| Compound | Symmetry | System | Theory | Remark | Result |
|---|---|---|---|---|---|
| orthorhombic BaPb5ZrO8 | Immm | - | r2SCAN meta-GGA | - | hole conductivity effective mass (directional harmonic mean) 0.399 m0 |
| B2Al3As4Sb | Imm2 | - | LAK | doubtful | hole conductivity effective mass (directional harmonic mean) 0.363 m0 |
| Al6Se5S | P3m1 | +1.5% biaxial strain in the (0001) plane | r2SCAN+D3(BJ) | - | hole conductivity effective mass (directional harmonic mean) 0.515 m0; E_strained − E_unstrained 4.152 meV per atom; average in-plane stress (σxx + σyy)/2 (tensile > 0) 1.811 GPa |
| monoclinic Na2MgSnSSe3 | Cm | - | DFT-LDA | doubtful | hole conductivity effective mass (directional harmonic mean) 1.046 m0 |
| Pb5STe4 | Imm2 | - | r2SCAN meta-GGA | doubtful | hole conductivity effective mass (directional harmonic mean) 0.173 m0 |
| TlBiCl6 | R-3m | - | r2SCAN meta-GGA | doubtful | hole conductivity effective mass (directional harmonic mean) 2.025 m0 |
| rhombohedral HgIn4P4Se | R3m | constrained to the HgIn4P4S lattice | TPSS | - | hole conductivity effective mass (directional harmonic mean) 0.148 m0 |
| monoclinic Li2GeTe3 | Cc | - | DFT (PBEsol) | - | hole conductivity effective mass (directional harmonic mean) 0.705 m0; relative energy vs. Imm2 ordering -21.61 meV per atom |